Within DFT (PBEsol), La2Pd2Cu (Immm) is found to have a calculated electronic band gap of 0.00 eV. The (100) facet of strontium magnesium indium germanide (SrMg₂InGe) (No. 107) (6.8 Å thick) was studied in r2SCAN meta-GGA, where its average nearest-neighbor distance equals 2.838 Å, its separation of the film's two opposite outermost atomic planes equals 4.887 Å and its minimum interatomic distance equals 2.602 Å. Within vdW-DF-C09, titanium copper telluride (Ti₄CuTe₈) (No. 216) (remark: doubtful: it includes the strain energy of another functional's geometry) is found to have an E_form of -0.58 eV per atom. Within HSE06 hybrid DFT, a slab cut parallel to the (110) plane of Sr-Sn-Bi compound Sr₂Sn₂Bi (film thickness ~9 Å, plane indexed on the ordered lattice, In replacing the outermost Sn atoms) is found to have a work function φ of 3.07 eV. Within r2SCAN meta-GGA, the (010) surface of Cs2SrSn2Se4 (C2/m) (6.3 Å film) (remark: doubtful: the cells may differ in a second way, such as a distortion that only some of them made, so their differences needn't come from the stated change) is found to have a surface energy γ of 0.36 J/m2. The (001) facet of francium tin telluride (FrSnTe₃) (No. 2) (7.1 Å thick) was studied in HSEsol, where its ionization potential equals 3.88 eV. the Ba-Sr-Mg compound Ba₅Sr₄Mg (No. 123) was studied in vdW-DF3-opt1, where its calculated electronic band gap equals 0.00 eV. Within DFT (PBEsol), the (100) facet of Ca-Pd-Au compound Ca₃Pd₂Au₇ (No. 12) (9.0 Å thick) is found to have a surface energy γ of 1.04 J/m2.